We ran r2SCAN meta-GGA on a single F-for-O substitution in a low-density model of amorphous InGaZnO<sub>4</sub> at 4.75 g/cm³ (where the host O atom was bonded to Ga at 1.84 and 2.02 Å, to In at 2.25 Å and to Zn at 2.35 Å) (remark: a learned potential made the glass; not checked against measurements; one site in one model) and found that its Fermi level, counted upwards from the conduction band minimum, at which the ion takes two electrons and parts into a neutral O vacancy and a distant ion (charge +1) is 0.65 eV.

We ran DD-PBE0 on Cl_O in amorphous In-Zn oxide (In:Zn = 5:1) (first shell of the O site before the defect is introduced: Zn at 1.90 Å, In at 2.09 and 2.22 Å) (remark: a learned potential made the glass; not checked against measurements; one site in one model) and found that its Fermi level, counted upwards from the conduction band minimum, at which the ion takes two electrons and parts into a neutral O vacancy and a distant ion (charge +1) is 1.69 eV.

We ran DD-PBE0 on F on O's site in amorphous In-Ga-Zn oxide (In:Ga:Zn = 5:1:3) (at an O site originally bonded to Ga at 1.79 Å, Zn at 1.88 Å, In at 2.10 Å) (remark: a learned potential made the glass; not checked against measurements; one site in one model) and found that its Fermi level, counted upwards from the conduction band minimum, at which the ion takes two electrons and parts into a neutral O vacancy and a distant ion (charge +1) is 0.38 eV.

When a substitutional chlorine impurity (Cl_O) in amorphous In-Ga-Zn-O of composition In:Ga:Zn = 1:1:2 (O position, pre-defect bond distances (Å): 2.04 (In), 2.07 (Zn), 2.10 (Zn), 2.17 (In)) is calculated with r2SCAN meta-GGA (remark: a learned potential made the glass; not checked against measurements; one site in one model; includes a lasting rearrangement of the glass), the Fermi level, counted upwards from the conduction band minimum, at which the ion takes two electrons and parts into a neutral O vacancy and a distant ion (charge +1) is 0.76 eV.

We ran r2SCAN meta-GGA on F on O's site in amorphous In-Ga oxide (In:Ga = 1:2) (at an O site originally bonded to Ga at 1.84 Å, In at 2.11 Å, In at 2.19 Å) (remark: a learned potential made the glass; not checked against measurements; one site in one model) and found that its Fermi level, counted upwards from the conduction band minimum, at which the ion takes two electrons and parts into a neutral O vacancy and a distant ion (charge +1) is 0.48 eV.